At the DFT (r2SCAN) level, CsSbSe2 (space group P-1) shows a r2SCAN-calculated ε_inf of 5.78. According to DFT (r2SCAN), CoNbV (space group Amm2) has an E_f of -0.11 eV atom⁻¹. At the DFT (r2SCAN) level, MgTi3N4 (space group Cmmm) (face: (2 0 1), rich: N) shows a (201) surface energy γ for the lowest-energy termination at the nitrogen-rich limit of 1.26 J m⁻² and a work function of the energetically preferred (201) termination in the nitrogen-rich limit of 2.82 eV. According to DFT (r2SCAN), the (001) facet of calcium metagermanate (space group P-1) has a VBM depth below vacuum of 6.54 eV. According to r2SCAN+U, Mo2O9P2 (space group Pnma) (face: (0 0 1)) has an OER overpotential of 1.80 V, a free energy change from *OH to *O of 0.32 eV and a ΔG(*OH) of 0.09 eV. According to r2SCAN+U, Ni16O48Si15Ti (space group P1) has a total magnetic moment per atom of 0.00 Bohr magnetons per atom. At the r2SCAN, against HSE06's band edges level, Co on Ti's site in Ti2ON2 (space group P1) shows a donor ionization energy of 1.00 eV, an E_A − E_V of 1.10 eV and a deepest defect transition level, from the nearer of the VBM and CBM of 1.00 eV. At the DFT (r2SCAN) level, Th5Y (space group Cmmm) shows an average volume per atom of 32.2 Å³ per atom. At the MS2 level, HfPd6Ti (space group P63/mmc) shows a total magnetic moment per atom of 0.00 Bohr magnetons per atom. According to DFT (r2SCAN), GaN3Ti6 (space group P21/m) has an average volume per atom of 12.5 Å³ per atom. According to r2SCAN+rVV10, NaGdBr4 (space group P2/c) has an average volume per atom of 31.9 Å³ per atom. At the DFT (r2SCAN) level, the (001) facet of Ag5Au5Zn2 (space group C2/m) shows an E_surf of 1.02 J m⁻².